According to r²SCAN, (111) cleavage through a layer of substitutional Hf on Al sites in cubic Al in #225 (Γ_Hf = 3.63 nm⁻² (1 per 4 primitive 2D cells), cell charge q = 0, cleaved between atomic planes spaced by 2.30 Å) (remark: not checked against measurements) has a relaxed W_sep (total for the two surfaces) of 2.05 J/m2.